Computed values

[LDA] monoclinic Y2Sc4AlIn3N10 (C2, no. 5) (remark: doubtful: it includes the strain energy of another functional's geometry): energy of mixing from YSc2In2N5 and YSc2Al2N5 in the C2/m structure = 12.69 meV/atom